r²SCAN gives the (10-10) TiPdGe surface in P63mc (10.9 Å thin film) a work function of 4.7 eV.
PBEsol gives a (10-10) film of Ti3In3Al2 (about 13 Å thick (on the ordered crystal's own axes), with Ga for the outermost Al) a work function of 3.9 eV.
r²SCAN predicts that the (001) IrGeSe surface in P21 (14.2 Å thin film) has a work function of 4.8 eV.
LDA predicts that a (110)-oriented film of yttrium disilicide (YSi2) (about 8 Å thick, with lutetium in place of the outermost yttrium) has a work function of 4.1 eV.
AM05 predicts that the (110) Ti4Rh5Al surface in P4/mmm (8.2 Å thin film) has a work function of 3.9 eV.
HSE06 predicts that the point defect V(Zr)⁰ in a sheet of zirconium tritelluride (ZrTe3) (periodic cell with 32 atoms) (remark: doubtful) has a work function of 5.1 eV.
r²SCAN gives the (110) surface of Cs2TaBr2I4 in C2/m (6.4 Å film) a work function of 3.7 eV.
HSE06 gives the (001) V2MnPd8 surface in C2/m (11.7 Å thin film) (remark: doubtful: the cells may be in different spin or electronic states, so their differences needn't come from the stated change) a work function of 4.3 eV.